DFT results

MgO2Pt (#12) by hybrid DFT (HSE06) → net magnetic moment 0.00 μB per atom
aluminium hydride (#167) by DFT (r2SCAN) → net magnetic moment 0.00 μB per atom
nitrosonium hexafluorophosphate (#8) by HSE06+D3 → net magnetic moment 0.00 μB per atom
Co2Cu3GaO6 (#193) by r2SCAN+U → net magnetic moment 0.00 μB per atom
Ga4Pt5Ta4 (#215) by DFT (r2SCAN) → net magnetic moment 0.00 μB per atom
ordered CaZr0.25Ti0.75SiO5 (#2) by PBE0 → net magnetic moment 0.00 μB per atom
Sc2AsSe (P63/mmc) by DFT (r2SCAN) → net magnetic moment 0.00 μB per atom
NaO3Ru (#63) by DFT (r2SCAN) → net magnetic moment 0.00 μB per atom